Ta4N3 [I4/mmm], Cu interstitial (Cu_{i}), ordered alloy by optB86b-vdW on r2SCAN geometries (remark: not checked against measurements) -> Cu defect formation energy (reference: elemental bulk Cu) 3.18 eV